r2SCAN meta-GGA run on missing O atom with F added, near the boundary of amorphous HfO2 on amorphous InGaZn4O7, d_int = 2.7 Å (in a-InGaZn4O7, from interface #1) (remark: one site in one model; shallow levels aren't counted) finished: thermodynamically stable charge state for all Fermi levels in the gap of amorphous InGaZn4O7 = 1 e